{"compound": "tetragonal CoLa2MgSb", "space_group": "P4/mmm", "method": "r2SCAN+rVV10", "ω_p [eV]": 3.07, "root-mean-square Fermi velocity [×10⁵ m/s]": 4.74, "resistivity–mean free path product (ρλ) [×10⁻¹⁶ Ω m²]": 26.6, "lowest free-carrier plasma energy [eV]": 2.90, "ω_p,max [eV]": 3.15, "product of resistivity and electron mean free path along the most favourable axis [×10⁻¹⁶ Ω m²]": 26.0}
{"compound": "trigonal InPt2Se3", "space_group": "P-3m1", "method": "DFT (r2SCAN)", "ω_p [eV]": 2.43, "root-mean-square Fermi velocity [×10⁵ m/s]": 4.58, "resistivity–mean free path product (ρλ) [×10⁻¹⁶ Ω m²]": 42.7, "lowest free-carrier plasma energy [eV]": 2.25, "ω_p,max [eV]": 2.51, "product of resistivity and electron mean free path along the most favourable axis [×10⁻¹⁶ Ω m²]": 40.6}